Calculated properties

At the r2SCAN level, Cs6CuAgO2 (space group P-6m2, No. 187) shows an energy of mixing from Cs3AgO and Cs3CuO in the P63/mmc structure of 0.211 meV/atom.